Simulation summary

Compound  Space group  System  Functional  Remark  Substitution energy E_sub [eV]
Mo₃Zn  Pm3̄n, #223  vanadium dopant on a Mo site, 1 of 24 replaced  hybrid DFT (HSE06)  doubtful: it includes the strain energy of another functional's geometry  -0.02